formula; symmetry; system; functional; remark; shortest Pb nearest-neighbor distance [Å]
monoclinic BaPbZr2O6; Cm, No. 8; -; LDA; -; 2.333
rhombohedral Pb2ZrRuO6; R3m, No. 160; at p = 8 GPa; r2SCAN; doubtful; 2.623